With LDA, we obtain for Ruddlesden-Popper-type Ca₃Sn₂O₇ (stress-free, space group Cmc21, the ideal Ruddlesden-Popper cell's axes a ≤ b, single domain at 0 K and fixed strain) (remark: not checked against measurements) a static permittivity along a of 13.8, a static permittivity along b of 13.8 and a static permittivity along c of 14.5. With r²SCAN+rVV10 with PBEsol's Born charges and ε∞, we obtain for perovskite NdGaO3 (stress-free, space group Pnma, pseudocubic axes a ≤ b ≤ c, single domain at 0 K and fixed strain) a static permittivity along a of 19.4, a static permittivity along b of 20.7 and a static permittivity along c of 20.7.